Calculated properties

We ran r²SCAN on tin at the gallium position (11-fold site) in YZnGa5 (P4/mmm) (1 of 20 replaced) and found that its N(E) within ~0.4 eV of E_F is 0.343 states/eV per atom.
When a sheet of Pb2ZnO2Cl2 (C2/m) (1 layer) is calculated with vdW-DF-cx, the electron affinity χ is 2.42 eV.
When gallium at the boron position (site 3 of 3) in AlB6N7 (C2) (1 of 24 replaced) is calculated with PBEsol (remark: doubtful: the cell isn't fully relaxed), the substitution energy is 3.26 eV.
When zinc at the aluminum position (site 2 of 2) in defect chalcopyrite HgAl2S4 (1 of 16 replaced) is calculated with PBEsol+D3(BJ), the total spin moment per cell is 1 Bohr magnetons and the largest local spin magnetic moment μ_spin is 0.134 Bohr magnetons.